First-principles data

When AlGa₂As₃ in P3m1 is calculated with rev-vdW-DF2, the calculated smallest direct gap is 0.675 eV.
We ran DFT-LDA on PdNiSi₂ in Pmn2₁ and found that its volume is 13.0 Å³/atom.
We ran HSE on In₆SbAs₄P in Cm and found that its calculated band gap is 0.46 eV.
When the (100) surface plane of Fe₂Ni in C2/m (t_film = 12.3 Å) is calculated with r²SCAN (remark: doubtful: it includes the strain energy of another functional's geometry), the surface energy is 2.16 J/m2.
We ran GGA-PBEsol on Ni₂GeSi in Pmn2₁ and found that its lattice constant a is 3.376 Å, its lattice constant b is 5.254 Å, its lattice constant c is 5.636 Å, its density is 7.246 g/cm³, its mean distance to the nearest neighbour is 2.296 Å and its shortest distance between two atoms is 2.258 Å.
When the (110) surface plane of purple gold (AuAl₂) (t_film = 10.7 Å) is calculated with r²SCAN (remark: doubtful), the density of states within about 0.2 eV of the Fermi level is 0.320 states/eV per atom.
When the v_P (q = 0) defect in InAlP₂ in P4̄m2 (calculated in a cell of 32 atoms) is calculated with GGA-PBE (remark: doubtful: the moment doesn't fit the electron count, so bands are partly filled on this k-mesh), the net spin moment of the cell is 0.778 μB and the largest spin moment on one atom is 0.052 μB.
We ran r²SCAN on the (112̄0) surface plane of NiCuAl in P3m1 (t_film = 6.7 Å) and found that its density of states within about 0.2 eV of the Fermi level is 0.614 states/eV per atom.
When a free-standing 2D crystal of In₅GaSe₃Te₂S is calculated with revPBE (remark: doubtful: it includes the strain energy of another functional's geometry), the energy of mixing from In6Se3Te2S and Ga6Se3Te2S as such sheets is 1.546 meV/atom.
When the Si_Pb (q = 0) defect (next to 1 Si) in a sheet of Pb₃SiC₂ (calculated in a cell of 24 atoms) is calculated with GGA-PBE, the density of states within about 0.4 eV of the Fermi level is 0.318 states/eV per atom.
We ran optB88-vdW on a free-standing 2D crystal of BiSbTe₃ and found that its calculated widest gap near the Fermi level is 0.886 eV and its calculated gap between filled and empty levels is 0.886 eV.
When the (0001) surface of MnCo2 in P-3m1 (5.9 Å film) is calculated with r²SCAN (remark: doubtful), the density of states within about 0.2 eV of the Fermi level is 1.373 states/eV per atom.
We ran MACE-MPA-0 (machine-learned potential) on SnGe₂SeTe₂ in Cm and found that its volume is 28.1 Å³/atom.
When the (111) surface plane of L12 Pd₃Fe (t_film = 4.5 Å) is calculated with GGA-PBE, the work function is 5.00 eV.
We ran r²SCAN+D4 on the (112̄0) surface plane of SrZn₂N₂ in P3̄m1 (t_film = 7.1 Å) and found that its electron affinity is 2.81 eV.
We ran MACE-MPA-0 (machine-learned potential) on Pb3CdTe4 in R-3m (remark: without LO-TO splitting) and found that its highest zone-center phonon frequency is 129 cm-1.
When the (112̄0) surface plane of BiGaO₃ in R3c (t_film = 5.5 Å) is calculated with MACE-MPA-0 (machine-learned potential), the surface energy is 0.54 J/m2.
We ran GGA-PBEsol on Sn₃Si in P1 and found that its volume is 27.2 Å³/atom.
When the (100) surface of CsCuO in Cmcm (11.8 Å film) is calculated with rev-vdW-DF2 (remark: doubtful: it includes the strain energy of another functional's geometry), the surface energy is 0.30 J/m2.
When the Se_Ge (q = 0) defect (next to 2 S and 1 Se) in a sheet of Ge₂SSe (calculated in a cell of 32 atoms) is calculated with HSEsol, the calculated widest gap near the Fermi level is 0.860 eV and the calculated gap between filled and empty levels is 0.860 eV.
When the (112̄0) surface plane of MgScGaO₄ in R3m (t_film = 4.9 Å) is calculated with GGA-PBEsol, the electron affinity is 2.57 eV.
We ran GGA-PBE on the (110) surface of TiTaSi4 in F222 (4.2 Å film) and found that its density of states within about 0.2 eV of the Fermi level is 0.703 states/eV per atom.
We ran GGA-PBE on TiWC₂ in R3̄m and found that its density of states within about 0.2 eV of the Fermi level is 0.301 states/eV per atom and its mean Fermi velocity is 6.188 10⁵ m/s.
We ran PBE+D3(BJ) on the (111) surface plane of blue gold (AuIn₂) (t_film = 3.8 Å) and found that its work function is 4.00 eV.
When SnS (Pnma) is measured, the ionisation energy is 4.71 eV (single crystal, 300 K, XPS). We ran HSE on the (010) surface of α-SnS in Pnma (4.0 Å film) and found that its ionization energy is 5.48 eV.
We ran DFT-LDA on the (110) surface plane of Ni₃Sn₄ in C2/m (t_film = 11.4 Å) and found that its density of states within about 0.2 eV of the Fermi level is 0.625 states/eV per atom.
When a free-standing 2D crystal of Sn₂GeSe₆ in C2/m (2 monolayers) is calculated with r²SCAN+D3(BJ), the cleavage energy is 0.30 J/m2.
We ran GGA-PBEsol on the Hg_In defect in InGa₃As₄ in Amm2 (substitution level 1/4) (remark: doubtful: it includes the strain energy of another functional's geometry) and found that its substitution energy is 1.10 eV.
When the (010) surface plane of HfZrSi₂ in Pmc2₁ (t_film = 5.2 Å) is calculated with PET-OMat-S (machine-learned potential), the surface energy is 2.15 J/m2.
We ran mBJ on MgCdB₄H₁₆ in Cmm2 and found that its mean electron effective mass is 0.81 m_e.
When BiSbS₂I₂ in Pmc2₁ is calculated with HSE, the calculated band gap is 2.20 eV.
We ran MACE-MPA-0 (machine-learned potential) on La6YLuO12 in R-3 and found that its formation energy is -3.65 eV/atom.